IK₃N₂O₄ (space group Cm, monoclinic)
functional: the Bethe-Salpeter equation for an X-ray absorption spectrum (on r2SCAN's bands)
cross-section at the first peak of the O K edge by the Bethe-Salpeter equation: 2.976 Mb